Computed values

When an excess carbon atom in a-WN (not ZPE-corrected, mean across cells) is calculated with PBEsol on rescaled r2SCAN geometries (remark: not checked against measurements; a most stable site has a host atom moved to another place, and a lower one may have been missed; a cell of the glass isn't fully settled; a learned potential made the glass), the E_sol per atom at the most stable site, diamond reference is 0.12 eV.

We ran r²SCAN on an excess sulfur atom in a-Ru50Ta50 (in one cell, at the most stable site, with nearby atoms Ru 2.33, Ru 2.39, Ta 2.44, Ta 2.46, Ta 2.48, Ru 2.50, Ta 2.76, Ru 2.82 Å away, without zero-point energy) (remark: not checked against measurements; a learned potential made the glass) and found that its incorporation energy per atom at the most stable site (triplet S2 gas reference) is -2.03 eV.

We ran RPBE on rescaled r2SCAN geometries on an excess chlorine atom in a-TiN (in one cell, at the most stable site, with nearby atoms Ti 2.37, Ti 2.46, Ti 2.53, Ti 2.61, N 2.67, Ti 2.77 Å away, without zero-point energy) (remark: not checked against measurements; the glass itself settled at a site, which makes this unsure; a most stable site has a host atom moved to another place, and a lower one may have been missed; a learned potential made the glass) and found that its ΔE_sol per atom from Cl2(g) at the lowest-energy site is -0.91 eV.

When an excess hydrogen atom in a-W36Si14N50 (one cell, deepest site, nearby atoms: W 1.86 Å, W 1.91 Å, N 2.45 Å, ZPE omitted) is calculated with PBEsol on rescaled r2SCAN geometries (remark: not checked against measurements; a site's energy may be too low, if the glass itself settled; a learned potential made the glass), the ΔE_sol per atom from H2(g) at the lowest-energy site is -0.98 eV.